DFT results

Q: What does HISS + one-dimensional multiphonon theory with HSE06 coupling give for a Ge substitutional on N in beta-N4Si3 (nitrogen site having 3 silicon neighbours, mean distance 1.73 Å, excess of spin-up over spin-down worth 1 μB at charge +2 and 0 μB at charge +1) (remark: one charge is never the lowest (negative U); such values missed their lab check badly, and real capture can be far faster)?
A: The direct multiphonon capture cross-section at 300 K (hole capture at charge +1) is 6.5e-22 cm².

Q: What does DD-r2SCAN + one-dimensional multiphonon theory with HSE06 coupling give for a Rh substitutional on Ga in GaInO4Zn in No. 10 (no cation disorder, net spin moment per supercell 1 μB in charge state +1 and 2 μB in charge state 0) (remark: from an extrapolated curve; such values missed their lab check badly, and real capture can be far faster)?
A: The direct multiphonon capture cross-section at 300 K (hole capture at charge 0) is 3.2e-18 cm².